First-principles data

With LC-ωPBE-D3(BJ)/SMD//B3LYP-D4 with no outer waters and a literature proton hydration energy, we obtain for the ionization equilibrium [Zn(HSO4)(H2O)5]⁺ ⇌ H⁺ + [Zn(SO4)(H2O)5] in aqueous media (ligand, in any protonation state: sulfate) (remark: the same calculation in ωB97M-V/SMD missed its lab check; the method's mean absolute error on like measurements is 4.1 log units) a pKa (25 °C) of -1.2. Calculations on an isolated neutral Mn–Os atom pair (lowest electronic state found, spin-unrestricted) with scalar-relativistic CCSD(T) (remark: unlike r2SCAN's) yield a Nα − Nβ at R = 2 Å of 7. Calculations on an O atom (bonded to 2 Ga and 1 Zn at 1.83 to 1.93 Å) in amorphous oxide with a metal composition of In:Ga:Zn = 2:2:1 (defect-free, quenched sample 3) with r2SCAN with semicore states (remark: such values missed their lab check; a learned potential made the glass) yield a C_Q (e²qQ/h) of ¹⁷O of 4.93 MHz. Calculations on one Zn atom on free-standing pristine monolayer 1T-HfS2 (where it lands) with r2SCAN+rVV10 yield a Bader charge of Zn of 0.12 e, a Hirshfeld-partitioned spin magnetization on Zn of 0.00 Bohr magnetons, a total spin moment of the cell of 0 Bohr magnetons and a d_min(Zn–S) of 3.23 angstrom. Calculations on gaseous SnF2Cl⁺ (singlet, cation of: chlorodifluorotin) with ωB97X-D3(BJ) yield a net atomic charge of tin in the Hirshfeld scheme of 1.20 e, a Hirshfeld (stockholder) charge of each F atom of -0.16 e and a net atomic charge of chlorine in the Hirshfeld scheme of 0.12 e. Calculations on Mg4P6Rh7 in Im-3m (r2SCAN structure) with r2SCAN+SOC yield a product of bulk resistivity and electron mean free path, ρ₀λ, for constant mean free path of 30.8 ×10⁻¹⁶ Ω m². With HSE, we obtain for S-site Se in free-standing 1T-SnS2 single layer (remark: a charge is only barely stable) a stable charge state at midgap Fermi level of 0.00 e, a maximum stable defect charge q_max of 2 e and a lower limit of the stable charge-state range of 0.00 e. Calculations on gaseous CFBr2I⁻ (doublet, anion of: dibromofluoroiodomethane) with ωB97X-D3(BJ) yield a r(C-F) of 1.345 angstrom, a centre-to-ligand C–Br distance of 1.967 angstrom, a r(C-I) of 2.704 angstrom, a Br-C-Br bond angle of 109 degrees, a θ(Br–C–F) of 107 degrees and a θ(Br–C–I) of 113 degrees. With ωB97X-D3(BJ), we obtain for gaseous Ru(Me-amd)2(CO) (Me-amd: N,N'-dimethylacetamidinate) an electric dipole moment of 2.30 D. With HSE, we obtain for Al3LaNi2 in Cmcm (r2SCAN structure, axes c < b < a) a ballistic conductance per unit area across the (111) plane of 0.358 ×10¹⁵ S/m². With ωB97M-V//r2SCAN+rVV10 with a CCSD(T) cluster correction, we obtain for the reaction N-AlMe(OiPr)* + NH3 → N-Al(NH2)(OiPr)* + CH4 (co-reactant's ligand exchange; following N-H* + AlMe2(OiPr) → N-AlMe(OiPr)* + CH4; the grafted Al is bonded to one N and two NH2 of the surface) on β-Si3N4(0001) with 6.0 NH2 and 6.0 NH per nm² (1.50 nm² cell) (remark: r2SCAN+rVV10 missed its lab check on barriers; a lower path may exist) an Ea (relative to the adsorbed state) of 1.39 eV, a relative energy of the transition state (zero = separated reactants) of 1.04 eV, an activation energy of the reverse reaction starting from an intermediate of 2.15 eV and an Ea,overall incl. desorption (largest energy increase from any state to a later one) of 1.39 eV. With PBEsol ΔSCF on r2SCAN geometries, we obtain for an O atom (bonded to 1 Ti at 1.95 Å and 2 Hf at 2.13 to 2.17 Å; 1.6 Å from the defect's centre; 1.9 Å into the monoclinic HfO2(010) from the electrode's outer plane) at an O vacancy (2.1 Å into the monoclinic HfO2(010) from the electrode's outer plane) in a stack of O-enriched TiN(001)/monoclinic HfO2(010)/TiN(001) heterostructure (O excess of 7.5 nm⁻²) (remark: atoms' shifts narrowly missed their lab check; one small model of the interface; includes a wider rearrangement of the stack) a change in the same atom's O 1s binding energy on introducing the defect of 0.26 eV, an initial-state contribution to the O 1s core-level shift relative to the same atom without the defect of 0.16 eV and a contribution of final-state screening to the oxygen 1s XPS shift compared with the same atom without the defect of 0.10 eV. Calculations on orthorhombic copper germanide (with the a axis shorter than b) with HSE (remark: not checked against measurements) yield a total Fermi surface area, summed over both spins of 32.1 Å⁻², a ⟨vF⟩ of 11.9 ×10⁵ m/s and a density of states at the Fermi level of 0.214 states/(eV atom). Calculations on the reaction Mo(C6H6)2* → Mo(C6H6)* + C6H6* on Mo(110) with harmonic transition-state theory on r2SCAN+rVV10//rev-vdW-DF2 (remark: the same calculation in rev-vdW-DF2 missed its lab check on barriers; the path may rise further; only an estimate, as no saddle converged) yield a log10(k1/s⁻¹), forward step, T = 200 °C of 11.3, a log10(k1/s⁻¹), forward step, T = 300 °C of 11.4, a log10(k1/s⁻¹), forward step, T = 400 °C of 11.5, a log10 of the site-normalized backward rate constant in s⁻¹ at unit coverages, 300 °C of -20.2 and a log10 of the reaction probability per gas-surface collision at 300 °C of 0.0. Calculations on an N vacancy near the interface of Si3N4 on polar GaN surfaces (6.0 Å into the GaN from interface 2, the N face, (000-1), of GaN against Si3N4, total charge +2, reaction: H in the N vacancy → the vacancy + H on a nearby anion) with HSE06 + transition-state theory with a kT/h prefactor (remark: one path at one site in one model; not checked against measurements) yield a log10 of the ZPE-corrected forward rate constant in s⁻¹ at 125 °C of -16.1 and a log10 of the ZPE-corrected forward rate constant in s⁻¹ at 400 °C of -4.0. With HSE06 ΔSCF, we obtain for an O atom (bonded to 3 Al at 1.75 to 1.98 Å; 4.5 Å from the defect's centre; 1.9 Å into the amorphous Al2O3 from the interface) at an O vacancy (charge 0; 0.6 Å into the amorphous ZrO2 from the interface) in a stack of a-ZrO2/a-Al2O3 stack (remark: atoms' shifts narrowly missed their lab check; one small model of the interface; includes this model's interface dipole) an O 1s XPS peak shift toward higher binding energy from the average position inside the amorphous ZrO2 before the defect is introduced of 0.96 eV.